Simulation summary

rhombohedral Li2MgNb4O8 in R-3m, No. 166 by DFT-r2SCAN → net spin moment 0.00 μB per atom
trigonal BaCa2O3 in P-3m1, No. 164 by DFT-r2SCAN → net spin moment 0.00 μB per atom
hexagonal SrTh3Si8 in P6/mmm, No. 191 by DFT-r2SCAN → net spin moment 0.00 μB per atom
orthorhombic InAlP2 in Pna2_1, No. 33 by HSEsol → net spin moment 0.00 μB per atom
monoclinic Ba3Al8SnTe16 in C2, No. 5 by DFT-r2SCAN → net spin moment 0.00 μB per atom
tetragonal ZnGaAlGeN4 in I-4, No. 82 by DFT-HSE06 → net spin moment 0.00 μB per atom
monoclinic RbKBaYSe3I in P2_1/m, No. 11 by DFT-r2SCAN → net spin moment 0.00 μB per atom
Li3Be2ZnAs3 in P3m1 by DFT-r2SCAN → net spin moment 0.00 μB per atom
monoclinic B2O3 in Cc, No. 9 by DFT-r2SCAN → net spin moment 0.00 μB per atom
24R-SiC by DFT-r2SCAN → net spin moment 0.00 μB per atom
SrSi2 in P-3m1 by r²SCAN+rVV10 → net spin moment 0.00 μB per atom
tetragonal Ti5N4 in I4/m, No. 87 by DFT-r2SCAN (remark: the magnetic order is undecided) → net spin moment 0.00 μB per atom